DFT results

Formula & Space group & Functional & Result \\
\hline
beta-NiMn & - & PET-OMat-S (machine-learned potential) & formation energy -0.07 eV/atom \\
Cs$_2$PdTeO$_6$ & P$\bar{3}$m1 & PET-OMAD-S (machine-learned potential) & volume 19.2 Å³/atom \\